DFT results

1. gas-phase reaction Lu(OtBu)3 → Lu(OtBu)2 + OtBu: PBE0-D3(BJ) interatomic distance from lutetium to the oxygen atom of the leaving ligand in the reactant 1.989 Å, total Wiberg-Mayer bond order to the leaving ligand 0.92, relaxed stretching force constant of the bond being broken 322 N/m, Bader charge of the leaving ligand in the reactant -0.74 e, vertical electronic dissociation energy (unrelaxed fragments) 448 kJ mol⁻¹